compound, symmetry, theory, remark, result
CoPd, "Cmcm, no. 63", r²SCAN, -, equilibrium crystal shape (ECS) elongation 1.05; flatness of the equilibrium crystal habit 1.02; area fraction of the dominant facet family in the Wulff shape 32 %; Wulff-averaged surface energy 1.78 J/m²; 5 nm particle formation energy 0.215 eV per atom; ECS sphericity 0.95
NaSc7Ta4WC9F6, "Cm, no. 8", r²SCAN, -, equilibrium crystal shape (ECS) elongation 1.24; flatness of the equilibrium crystal habit 4.82; area fraction of the dominant facet family in the Wulff shape 69 %; Wulff-averaged surface energy 0.62 J/m²; 5 nm particle formation energy -1.673 eV per atom; ECS sphericity 0.56
CsSc16Hf6Te36, "P2/m, no. 10", r2SCAN+rVV10, -, equilibrium crystal shape (ECS) elongation 1.01; area fraction of the dominant facet family in the Wulff shape 74 %
fcc Ir, -, r²SCAN, -, equilibrium crystal shape (ECS) elongation 1; flatness of the equilibrium crystal habit 1; Wulff-averaged surface energy 2.68 J/m²; 5 nm particle formation energy 0.310 eV per atom; ECS sphericity 0.92
monoclinic Y4Al2O9, -, r²SCAN, -, equilibrium crystal shape (ECS) elongation 1.18; flatness of the equilibrium crystal habit 1.14; area fraction of the dominant facet family in the Wulff shape 60 %; Wulff-averaged surface energy 1.20 J/m²; 5 nm particle formation energy -3.554 eV per atom; ECS sphericity 0.86
WIr8Tl, Cmcm, r²SCAN, -, equilibrium crystal shape (ECS) elongation 1; flatness of the equilibrium crystal habit 14.92; area fraction of the dominant facet family in the Wulff shape 88 %; Wulff-averaged surface energy 0.46 J/m²
MnSiO3, "C2/c, no. 15", r2SCAN+U, -, equilibrium crystal shape (ECS) elongation 1.26; flatness of the equilibrium crystal habit 1.21; area fraction of the dominant facet family in the Wulff shape 52 %; Wulff-averaged surface energy 0.97 J/m²; 5 nm particle formation energy -2.610 eV per atom; ECS sphericity 0.88
Cs2ZnInBi2, "P3m1, no. 156", r2SCAN+rVV10, -, equilibrium crystal shape (ECS) elongation 1.13; flatness of the equilibrium crystal habit 1; Wulff-averaged surface energy 0.33 J/m²; 5 nm particle formation energy -0.244 eV per atom; ECS sphericity 0.96
Y5V2O12, "P-1, no. 2", r2SCAN+U, -, equilibrium crystal shape (ECS) elongation 1.14; flatness of the equilibrium crystal habit 1.01; area fraction of the dominant facet family in the Wulff shape 22 %; Wulff-averaged surface energy 0.99 J/m²; 5 nm particle formation energy -3.404 eV per atom; ECS sphericity 0.87
Sc3As2S, "Immm, no. 71", r2SCAN+rVV10, -, equilibrium crystal shape (ECS) elongation 1.01; flatness of the equilibrium crystal habit 1; Wulff-averaged surface energy 0.87 J/m²; 5 nm particle formation energy -1.666 eV per atom; ECS sphericity 0.81
RbHf3TiN5, P21/m, r²SCAN, -, equilibrium crystal shape (ECS) elongation 1.17; 5 nm particle formation energy -1.562 eV per atom
MgZr3N4, "I4/mmm, no. 139", r²SCAN, -, equilibrium crystal shape (ECS) elongation 1; flatness of the equilibrium crystal habit 1.05; Wulff-averaged surface energy 1.53 J/m²; 5 nm particle formation energy -1.634 eV per atom; ECS sphericity 0.81
CaSiO3-walstromite, -, r²SCAN, -, equilibrium crystal shape (ECS) elongation 1.25; flatness of the equilibrium crystal habit 1.5; area fraction of the dominant facet family in the Wulff shape 44 %; Wulff-averaged surface energy 0.68 J/m²; 5 nm particle formation energy -3.184 eV per atom; ECS sphericity 0.79
Ta5Al3C, "P63/mcm, no. 193", r²SCAN, -, equilibrium crystal shape (ECS) elongation 1.06; flatness of the equilibrium crystal habit 1; area fraction of the dominant facet family in the Wulff shape 30 %; Wulff-averaged surface energy 2.53 J/m²; 5 nm particle formation energy -0.112 eV per atom; ECS sphericity 0.97
Zr3GeO, Cmcm, r²SCAN, -, equilibrium crystal shape (ECS) elongation 1.24; flatness of the equilibrium crystal habit 1.03; area fraction of the dominant facet family in the Wulff shape 41 %; Wulff-averaged surface energy 1.66 J/m²; 5 nm particle formation energy -1.394 eV per atom; ECS sphericity 0.93
Sc3Zr6Ga2Ge6Te, P-4m2, r2SCAN+rVV10, -, equilibrium crystal shape (ECS) elongation 1; flatness of the equilibrium crystal habit 5.04; area fraction of the dominant facet family in the Wulff shape 71 %; Wulff-averaged surface energy 0.62 J/m²; 5 nm particle formation energy -0.783 eV per atom; ECS sphericity 0.60
Ti6C5Sb, "P63/mmc, no. 194", r²SCAN, -, equilibrium crystal shape (ECS) elongation 1; flatness of the equilibrium crystal habit 2.63; area fraction of the dominant facet family in the Wulff shape 54 %; Wulff-averaged surface energy 1.52 J/m²; 5 nm particle formation energy -0.738 eV per atom; ECS sphericity 0.78
Ba3LaBC25F5, "P1, no. 1", r²SCAN, with most of the surface rearranged, equilibrium crystal shape (ECS) elongation 1.09; flatness of the equilibrium crystal habit 8.22; area fraction of the dominant facet family in the Wulff shape 72 %; Wulff-averaged surface energy 0.57 J/m²
layered perovskite Sr2IrO4, -, r²SCAN, -, equilibrium crystal shape (ECS) elongation 1; flatness of the equilibrium crystal habit 1.37; area fraction of the dominant facet family in the Wulff shape 42 %; Wulff-averaged surface energy 0.91 J/m²; 5 nm particle formation energy -2.083 eV per atom; ECS sphericity 0.87
In3BiSe, P21/m, r2SCAN+rVV10, -, equilibrium crystal shape (ECS) elongation 1.07; flatness of the equilibrium crystal habit 1.16; area fraction of the dominant facet family in the Wulff shape 21 %; Wulff-averaged surface energy 0.42 J/m²; 5 nm particle formation energy -0.116 eV per atom; ECS sphericity 0.93
Pt4In, "P4/mmm, no. 123", r²SCAN, -, equilibrium crystal shape (ECS) elongation 1; flatness of the equilibrium crystal habit 1; Wulff-averaged surface energy 1.52 J/m²; 5 nm particle formation energy -0.142 eV per atom
Ba7Bi3O2, "I4/mmm, no. 139", r2SCAN+rVV10, -, equilibrium crystal shape (ECS) elongation 1; flatness of the equilibrium crystal habit 1.1; area fraction of the dominant facet family in the Wulff shape 22 %; Wulff-averaged surface energy 0.53 J/m²; 5 nm particle formation energy -1.585 eV per atom; ECS sphericity 0.94
SnGe, "F-43m, no. 216", r2SCAN+rVV10, -, equilibrium crystal shape (ECS) elongation 1; flatness of the equilibrium crystal habit 1; Wulff-averaged surface energy 0.98 J/m²; 5 nm particle formation energy 0.242 eV per atom; ECS sphericity 0.98; relative area of the {100} form in the equilibrium morphology 4 %
Ca5Ir3O12, "P-62m, no. 189", r²SCAN, -, equilibrium crystal shape (ECS) elongation 1.39; flatness of the equilibrium crystal habit 1; area fraction of the dominant facet family in the Wulff shape 61 %; Wulff-averaged surface energy 1.11 J/m²; 5 nm particle formation energy -2.048 eV per atom; ECS sphericity 0.91